Crystal  Space group  System  Method  Result
Ag1 Al1  Pm, no. 6  -  r2SCAN meta-GGA  electronic density of states near the Fermi level (within about 0.2 eV) 0.264 states/eV per atom
P1 Ta1  P-62m, no. 189  -  DFT (PBEsol)  electronic density of states near the Fermi level (within about 0.2 eV) 0.350 states/eV per atom
Al1 I2 Pd4 Ti1  Imm2, no. 44  -  PBE+D3(BJ)  electronic density of states near the Fermi level (within about 0.2 eV) 0.734 states/eV per atom
AuSbPF  P3m1  -  LDA (VWN)  electronic density of states near the Fermi level (within about 0.2 eV) 0.530 states/eV per atom; mean magnitude of the group velocity on the Fermi surface 5.062 10⁵ m/s
WP  P63mc  -  DFT (PBEsol)  electronic density of states near the Fermi level (within about 0.2 eV) 0.661 states/eV per atom; mean magnitude of the group velocity on the Fermi surface 4.401 10⁵ m/s
BaTiNi2Sb2  R3m  -  DFT (PBEsol)  electronic density of states near the Fermi level (within about 0.2 eV) 0.432 states/eV per atom
Mg1 Pb1 S2  P-6m2, no. 187  in the PbCdS2 lattice  DFT-LDA  electronic density of states near the Fermi level (within about 0.2 eV) 0.230 states/eV per atom
N1 V2  I4_1/amd, no. 141  applied [110]–[001] shear of +2.25%  DFT (PBEsol)  electronic density of states near the Fermi level (within about 0.2 eV) 0.875 states/eV per atom; strain energy 1.647 meV atom⁻¹; shear stress component 2.244 GPa